DFT results

[SOGGA] Pb₃Zr₂TiO₉ (P3m1, #156), neutral zirconium-site vacancy (VZr) (site 2 of 2), 30-atom simulation cell (remark: doubtful: the moment doesn't fit the electron count, so bands are partly filled on this k-mesh): calculated largest energy gap near the Fermi level = 1.768 eV, calculated E_LUMO − E_HOMO = 0.000 eV